Computed values

Task: estimate the WC result for W2Mo2GeSi7 (P4mm) (remark: doubtful: it includes the strain energy of another functional's geometry).
Answer: formation energy -0.43 eV/atom

Q: What does SevenNet-0 (machine-learned potential) give for scotlandite (lead sulfite)?
A: The formation energy is -1.34 eV/atom.
Experiment gives PbSO3 (phase not stated) a formation enthalpy of -669.9 kJ/mol (298 K).

Task: estimate the PET-OMat-S (machine-learned potential) result for Ba2PTaS6 (R-3).
Answer: formation energy -1.09 eV/atom

Q: What does PBEsol give for TaNb3N4 (Pmm2)?
A: The formation energy is -1.35 eV/atom.

Q: What does PBE give for BaBF4I (F-43m)?
A: The formation energy is -2.84 eV/atom.

Q: What does SCAN give for InGa3Al2P6 (P3m1) (remark: doubtful: it includes the strain energy of another functional's geometry)?
A: The formation energy is -0.52 eV/atom.

Q: What does r2SCAN give for BaLaAu10 (Pmmm) (remark: doubtful: it includes the strain energy of another functional's geometry)?
A: The formation energy is -0.40 eV/atom.

Task: estimate the PBE result for IrCu2Ti (F-43m).
Answer: formation energy -0.25 eV/atom